Within r²SCAN, TlRbLi2TeSe (Pm, No. 6) (under biaxial strain of +3% in the (001) plane, other dimensions fixed) is found to have a direction-averaged hole mass mh (harmonic mean) of 0.536 m0.
Within r²SCAN, LaVS4 (I4_1/a, No. 88) is found to have a direction-averaged hole mass mh (harmonic mean) of 1.555 m0, a VRH shear modulus G of 17.31 GPa, an aggregate Young's modulus Y (VRH) of 47.65 GPa, a single-crystal elastic constant C11 of 92.00 GPa and a single-crystal elastic constant C12 of 52.84 GPa.
Within r²SCAN, In2GaAlN4 (Imm2) (+1% biaxial strain in the (001) plane) is found to have a direction-averaged hole mass mh (harmonic mean) of 0.734 m0, an E_strained − E_unstrained of 1.405 meV/atom and an average in-plane stress (σxx + σyy)/2 (tensile > 0) of 1.804 GPa.
Within HSE06+D3, Ne (Fm-3m, No. 225) (pressure: 4 GPa) (remark: doubtful) is found to have a direction-averaged hole mass mh (harmonic mean) of 3.719 m0.
C6H4BCl3N2Se (C2/m, No. 12) was studied in TASK (remark: doubtful), where its direction-averaged hole mass mh (harmonic mean) equals 2.740 m0.
C8H8I4 (P2_1/c, No. 14) was studied in rVV10, where its direction-averaged hole mass mh (harmonic mean) equals 1.248 m0.
Cs4Mg2Cd2Sb3As (Fmm2, No. 42) (pressure: 1.5 GPa) was studied in MS-B86bl, where its direction-averaged hole mass mh (harmonic mean) equals 0.400 m0.
Within GGA-PBEsol, Na2ZnSnSe4 (I-42m, No. 121) is found to have a direction-averaged hole mass mh (harmonic mean) of 0.588 m0.
Within HSE06+D3, C7H8N4Te (P2_1, No. 4) (remark: doubtful) is found to have a direction-averaged hole mass mh (harmonic mean) of 8.838 m0.
Within GGA-PBEsol, Ti2Si5C7 (R3m, No. 160) (ε_biax = -0.75% in the (0001) plane) is found to have a direction-averaged hole mass mh (harmonic mean) of 0.880 m0, an E_strained − E_unstrained of 1.903 meV/atom and an average in-plane stress (σxx + σyy)/2 (tensile > 0) of -3.638 GPa.
RbAlAsH (P6_3mc, No. 186) was studied in revTPSS, where its direction-averaged hole mass mh (harmonic mean) equals 0.358 m0.
Within DFT-LDA, C2As2F12N2Te4 (P2_1/c, No. 14) (pressure: 3 GPa) (remark: doubtful) is found to have a direction-averaged hole mass mh (harmonic mean) of 2.173 m0.